Calculated properties

DFT (PBEsol) run on YSc3InN5 (space group R3m, rhombohedral), +1.2% biaxial strain in the (0001) plane finished: a-axis length = 3.297 Å, cell length c = 39.16 Å, ρ = 5.521 g/cm^3, average distance from each atom to its closest neighbor = 2.290 Å, minimum first-shell distance around N = 2.248 Å, distance from N to its farthest first-shell neighbor = 2.370 Å
DFT (PBE) run on MgHgZn2S4 (space group P3m1), +2.4% biaxial strain in the (0001) plane finished: a-axis length = 4.078 Å, cell length c = 12.89 Å, ρ = 4.328 g/cm^3, average distance from each atom to its closest neighbor = 2.422 Å, minimum first-shell distance around Hg = 2.558 Å, distance from Hg to its farthest first-shell neighbor = 2.585 Å